Calculated properties

NbZrHfN₃ (P-3m1, No. 164), P-3m1 order with 33% unlike pairs by PET-OMat-S (machine-learned potential) -> E_f -1.54 eV atom⁻¹
ZrPdP₂ (P4/nmm, No. 129) by GGA-PBEsol (remark: doubtful: it includes the strain energy of another functional's geometry) -> E_f -0.92 eV atom⁻¹